Computed values

transition-state theory on r2SCAN+rVV10 (no better than guessing on published processes) predicts that the initial uptake of tricarbonyl(trimethylenemethane)ruthenium after the inhibitor (dimethylamino)trimethylsilane (100 Pa; a layer with a one-molecule gap in each cell wherever it stays, which leaves NiSi(010) with none) on bare NiSi(010), in the setting Pnma, whose b is the shortest axis versus amorphous SiO2 with 4.1 OH per nm² (under 10 Pa of precursor) (remark: this method missed its lab check on sticking probabilities; first steps on ideal surfaces, not a film's selectivity; one patch of a glass that a learned potential made; the limits are for a further step that takes 1 s or no time; the reference surface relaxed to a lower form; the slab has a lower form; this approach missed its lab check on selectivity; uptake on NiSi(010) may be too high; uptake on SiO2 is rough) has a log₁₀ of uptake rate on NiSi(010) over SiO2 (lower limit, 250 °C) of 15.7 and an upper estimate of the log10 relative uptake rate, NiSi (010) versus SiO2, at 250 °C of 17.4.